Simulation summary

compound, system, method, remark, result
"dried a-SiO2 with strained, exposed Si sites and 1.4 free OH/nm²", "reaction O-H* + Hf(MeCp)2Me(OMe) → O-Hf(MeCp)2Me* + MeOH (Hf(MeCp)2Me(OMe) = methoxo(methyl)bis(methylcyclopentadienyl)hafnium), 1.45 nm² cell", r2SCAN+rVV10, this method missed its lab check on barriers; one patch of a glass that a learned potential made; the slab has a lower form, activation energy from the adsorbed state 1.51 eV; apparent barrier (transition state vs. separated reactants) -0.65 eV
amorphous HfO2 surface with an OH density of 6.7 nm⁻², "GaCl3 adsorbed on a full inhibitor layer of aniline (bound by aniline + OH* → C6H6N* + H2O; 4.2 per nm²), less one molecule per cell,, 1.19 nm² cell", rev-vdW-DF2//r2SCAN+rVV10, not checked against measurements; one patch of a glass that a learned potential made, molecular ΔE_ads (negative for binding) -1.00 eV
fluorine-terminated TiN(111) with fluorine on every site that the next nitrogen layer would occupy, "(cyclopentadienyl)tris(dimethylamido)hafnium adsorbed, 0.93 nm² cell, gas at 10 Pa", transition-state theory on rev-vdW-DF2//r2SCAN+rVV10, not checked against measurements, "base-10 logarithm of the equilibrium fractional coverage of the intact adsorbate at 250 °C, without reactions -10.2"
bare W(110) slab, "reaction [C3H2N2]H* + MoCl5 → [C3H2N2]MoCl4* + HCl at a full inhibitor layer of imidazole (bound by imidazole → C3H3N2* + ½ H2; 6.1 per nm²), 1.48 nm² cell, gas at 10 Pa", transition-state theory on r2SCAN+rVV10, "not checked against measurements; each molecule is taken to wait as the bound ion; from a constrained structure, not a true saddle; with estimated vibrations", log10 of the back-reaction rate constant in s⁻¹ at 400 °C 7.0; log10 γ (γ = reaction probability per collision) at 400 °C 0.0
bare Ru(0001), "reaction HfCp2Me2 → Hf(C5H5)Me2* + C5H5* (HfCp2Me2 = bis(cyclopentadienyl)dimethylhafnium) at a full inhibitor layer of butanethiol (bound by BuSH → C4H9S* + ½ H2; 5.7 per nm²), 1.57 nm² cell, gas at 10 Pa", transition-state theory on r2SCAN+rVV10, "not checked against measurements; a surface atom is drawn up, over an unknown barrier; from a constrained structure, not a true saddle; with estimated vibrations", "log₁₀ of the Arrhenius prefactor for the surface reaction starting from the adsorbed state, in s⁻¹, at 250 °C 10.6; common logarithm of the forward reaction rate coefficient (per second, from the adsorbed state) at 250 °C -51.4"
bare Cu(100) slab, "reaction [C4H9S]* + HfCl4 → Cl* + [C4H9S]HfCl3 at a full inhibitor layer of butanethiol (bound by BuSH → C4H9S* + ½ H2; 5.9 per nm²), less one molecule per cell,, 1.01 nm² cell, gas at 10 Pa", transition-state theory on optB88-vdW//r2SCAN+rVV10, "not checked against measurements; from a constrained structure, not a true saddle; the reference layer relaxed to a lower form; the top may be a constrained point on the way into the layer; with estimated vibrations", "log10 of the site-normalised net rate (s⁻¹) at 150 °C, parallel reactions not considered -3.7; log10 of the site-normalised net rate (s⁻¹) at 250 °C, parallel reactions not considered -2.9; log10 of the site-normalised net rate (s⁻¹) at 350 °C, parallel reactions not considered -2.3"